BEEF-vdW on rev-vdW-DF2 geometries predicts that an ordered monolayer of the thiol C8H18S (R-SH → RS* + ½ H2, R = octyl) on adsorbate-free RuAl(110) (5.32 molecules per nm², 2 per cell) (remark: not checked against measurements; r2SCAN+rVV10's magnetism here may be an artefact) has a ΔE_rxn per molecule (vs uncoated surface + gas, negative if favourable) of -2.08 eV and a substrate workfunction (WF) before SAM deposition of 4.91 eV.

HISS predicts that W on Ti's site in rutile TiO2 [P42/mnm] (net spin 0 μB at charge +2 and 1 μB at charge +1) (remark: depends on the cell's size; the host also self-traps holes; such barriers missed their lab check, and real ones can be far lower) has an Eb,p (classical, CC diagram, q = +1 before capture) of 1.27 eV.

harmonic transition-state theory on rev-vdW-DF2 predicts that the reaction Ru(cymene)(tmm)* → Ru(CH2C(CH)CH2)(cymene)* + H* on Ru(0001) precovered with 10.1 H per nm² (1.59 nm² cell, cymene: p-cymene, tmm: trimethylenemethane) (remark: this method missed its lab check on clean surfaces' barriers; the search may have missed a lower arrangement of the layer; may be too fast, as any rise to the separated fragments isn't counted) has a log₁₀ of the forward rate constant kf (s⁻¹) at 200 °C of 11.0, a log₁₀ of the forward rate constant kf (s⁻¹) at 300 °C of 11.4 and a log₁₀ of the forward rate constant kf (s⁻¹) at 400 °C of 11.7.

HSE06 ΔSCF on r2SCAN geometries gives an In atom (neighbours O at 2.13, 2.17, 2.27 and 2.34 Å; H at 1.84 and 1.87 Å; nearest metal In at 2.96 Å; 1.81 Å from the defect) at an O vacancy holding two H (charge 0; as two H on metals; the missing O was bonded to 2 In and 1 Ga; nearest metals In at 1.8 Å, In at 2.1 Å, Ga at 2.9 Å, In at 3.2 Å and In at 3.5 Å) in In-Ga-Zn oxide (amorphous, 10:1:1 metal atomic ratio) (remark: not checked against measurements; a learned potential made the glass) a core-electron binding energy shift ΔCEBE of In 3d from the In mean in the defect-free film of 0.06 eV.

r2SCAN gives Ge at the Rh(111)/α-Al₂O₃(0001) coincidence interface with Al-terminated α-Al₂O₃ (one solute atom per 0.75 nm², matched at 3:1 surface cells, rotated by 30°, Al2O3 strained by -2.2% and -2.2%) (remark: not checked against measurements; an idealized interface, with no sites tried inside the Al2O3; the cell's two interfaces act on each other across the thin layer; the host has moments that may be an artifact) a ΔE_seg (free surface) for a solute moving from a bulk Rh substitutional site onto the Rh fracture surface, negative if bound of -0.92 eV.

rev-vdW-DF2 predicts that the elementary step *CH₃CHCH₃ → *CH₃CHCH₂ + *H on the Si/Ti-terminated (131) facet of TiSi₂ (C54 structure, a < b < c) has a C-H separation at the saddle point for the dissociating bond of 1.69 Å, a magnitude of the imaginary frequency at the transition state in the rigid-slab approximation of 516 cm-1, a net Bader charge on the adsorbate in the activated complex of -0.58 e and a ΔE_ZPE‡ for the forward reaction of -0.15 eV.

ωB97M-V/C-PCM//B3LYP-D4 gives SiH(GeH₃)(OH)–GeH₃ + H₃O⁺(aq) (Si–Ge acid hydrolysis, SiGe cluster model) (3 further explicit waters, etchant at 1 mol/L, direct path with no adduct) (remark: this method missed its lab check; probably too high, as the hydronium must stay beside the bond) a relative Gibbs energy of the pre-reactive complex (25 °C, separated reactants as zero) of 39.0 kJ mol⁻¹, a relative free energy of the first TS at 25 °C (Si–O formation, Si–Ge rupture and H transfer, separated reactants taken as zero) of 162.0 kJ mol⁻¹, a ΔG of the intermediate vs. separated reactants (bond broken, new group bound to the center, 25 °C) of 136.3 kJ mol⁻¹ and a ΔGPC relative to isolated reactants (T = 25 °C) of -22.1 kJ mol⁻¹.

HSE06-D3(BJ)//r2SCAN+rVV10 gives the reaction Sb(CH3)3(g) → Sb(CH3)2* + CH3* (dissociative adsorption) at the two atoms of one dimer (bare Ge and bare Ge) on H-terminated Ge(001)-(2×1) except at the reaction site (2.56 nm² cell) (remark: r2SCAN+rVV10 missed its lab check on barriers; one fragment hasn't reached its own site) an energy barrier measured from the adsorbed state of 1.72 eV and a relative energy of the transition state (zero = separated reactants) of 0.02 eV.

optB88-vdW//rev-vdW-DF2 predicts that the elementary step SiHCl₃* → SiHCl₂* + Cl* on CoSi₂(111) (Si termination) with N,N'-diisopropylacetamidinate pre-adsorbed at 1.3 per nm² (1.49 nm² cell, iPr-amd: N,N'-diisopropylacetamidinate) (remark: the same calculation in rev-vdW-DF2 missed its lab check on clean surfaces' barriers) has a forward activation barrier from the adsorbed reactant of 1.02 eV, a reverse activation energy relative to the separately adsorbed products of 1.91 eV and an apparent activation energy relative to the gas-phase reactant of 0.44 eV.

CCSD(T) with measured sublimation enthalpies and rev-vdW-DF2's formation energy of the solid gives the reaction 3 MoH2Cp2(g) + SiCl4(g) + 14 H2(g) → Mo3Si(s) + 15 C2H4(g) + 4 HCl(g) a reaction enthalpy ΔH at T = 298 K of 1.00 eV.

DD-PBE0 on HSE06 geometries gives a Ga–vacancy defect pair (Ga_Al–V_Al) in aluminum nitride (AlN) (charge -1, spin 1, about C1 symmetry, nucleus: Al with 4 N at 1.87 to 1.90 Å, 1.87 Å from the atom with the most spin) a ²⁷Al quadrupolar coupling constant of 3.82 MHz and a spin-up minus spin-down electron count in the atom's Voronoi cell of 0.000 electrons.

r2SCAN predicts that a F–vacancy defect pair (F_O–V_O) in α-quartz germanium dioxide [P3₁21] (in its lowest form at each charge) (remark: not checked against measurements) has an Ω_rel for q = +1 with EF at the valence-band maximum of -10.5 Å³, an Ω_rel for q = +1 with EF at the conduction-band minimum of -3.8 Å³, a biaxial strain coefficient of the formation energy ((001) plane, tensile strain positive) in charge state +1, Fermi energy at the valence-band maximum of 52 meV/%, a strain derivative of the defect formation energy for uniaxial stress along [100] (tensile strain positive), charge state +1, EF at the VBM, minimum over defect orientations of 7 meV/% and a max. dE_f/dε over orientations (uniaxial stress ∥ [100], tensile ε > 0, q = +1, EF = E_VBM) of 34 meV/%.